Calculated properties

[r²SCAN+rVV10] non-crystalline AlN, reaction Al-N + HCl → Al-Cl + H-N of one molecule with one Al-N bond, at one 1.89 Å bond picked as typical, with the attacked Al bonded to 4 N, and the leaving N to 4 Al at angles of 100°, 121° and 122° to the bond, in the product (remark: a learned potential made the glass; other bonds change too; the molecule falls apart with no barrier; the attacked bond doesn't fully break): distance from the attacked Al to the leaving N = 2.03 Å, distance from the attacked Al to the molecule's Cl = 2.47 Å, distance from the molecule's Cl to the transferred H = 2.17 Å, distance from the leaving N to the transferred H = 1.03 Å